| Formula | Symmetry | Case | Method | Remark | Result |
|---|---|---|---|---|---|
| YPtNi | Imma, No. 74 | - | DFT-HSE06 | - | N(E) within ~0.2 eV of EF 0.381 states/eV per atom |
| ScTiRe4 | F-43m | on the lattice of ScTiMn4 | MS1 | - | N(E) within ~0.2 eV of EF 0.768 states/eV per atom |
| MgZrGa₂ | P4/mmm, No. 123 | - | SOGGA | - | N(E) within ~0.2 eV of EF 0.294 states/eV per atom; avg. Fermi velocity vF 7.406 10⁵ m/s; Hill shear modulus 67.52 GPa; Hill-averaged Young's modulus 164.1 GPa; c11 171.8 GPa; c12 42.50 GPa |
| body-centered cubic Mo | - | +0.8% biaxial strain in the (111) plane | DFT-HSE06 | - | N(E) within ~0.2 eV of EF 0.446 states/eV per atom; avg. Fermi velocity vF 9.599 10⁵ m/s |
| Ti2TaC3 | P-3m1 | - | DFT (LDA) | - | N(E) within ~0.2 eV of EF 0.258 states/eV per atom |
| Y4MoAl3 | I4/mmm | - | DFT (LDA) | - | N(E) within ~0.2 eV of EF 0.776 states/eV per atom |
| MgWF6 | Fm-3m | - | DFT (LDA) | doubtful: the average over energy may be far from the value at the Fermi level itself, and can even change the other way | N(E) within ~0.2 eV of EF 1.732 states/eV per atom |
| Ag₅Al | P4/mmm, No. 123 | -1.5% uniaxial strain along [100] | DFT-PBEsol | - | N(E) within ~0.2 eV of EF 0.285 states/eV per atom; E_strain 1.268 meV atom⁻¹; uniaxial tensile stress (negative in compression) -1.857 GPa |
| 3R-NbS₂ | - | - | GFN1-xTB (tight binding) | doubtful: it relaxed to a cell whose proportions differ from the given one's by over 8% | N(E) within ~0.2 eV of EF 1.411 states/eV per atom; avg. Fermi velocity vF 1.152 10⁵ m/s |
| Cu₂Sn | P3̄m1, No. 164 | on the lattice of Cu2Al | r2SCAN+SOC | - | N(E) within ~0.2 eV of EF 0.279 states/eV per atom |
| MnInAl₂ | I4/mmm, No. 139 | - | PBEsol+SOC | - | N(E) within ~0.2 eV of EF 0.365 states/eV per atom; maximum local spin moment 2.105 Bohr magnetons; maximum on-site orbital magnetic moment (absolute value) 0.033 Bohr magnetons |
| TaRu₃In₂ | P4/mmm, No. 123 | - | MS-B86bl | - | N(E) within ~0.2 eV of EF 0.420 states/eV per atom |